Simulation summary

* Si4VW (Cmmm): PBE density of electronic states g(E) within roughly 0.2 eV on either side of the Fermi level 0.320 states/eV per atom
* Ni3Pb2O2 (R-3m): LDA density of electronic states g(E) within roughly 0.2 eV on either side of the Fermi level 0.426 states/eV per atom
* AuInLi2 (F-43m): PBEsol density of electronic states g(E) within roughly 0.2 eV on either side of the Fermi level 0.302 states/eV per atom, mean Fermi velocity ⟨vF⟩ 10.65 10⁵ m/s, GH 22.28 GPa, polycrystalline Young's modulus (Hill) 59.88 GPa, second-order elastic constant C11 74.00 GPa, second-order elastic constant C12 58.89 GPa
* γ-H2V (Fm-3m): revPBE density of electronic states g(E) within roughly 0.2 eV on either side of the Fermi level 0.508 states/eV per atom, mean Fermi velocity ⟨vF⟩ 3.254 10⁵ m/s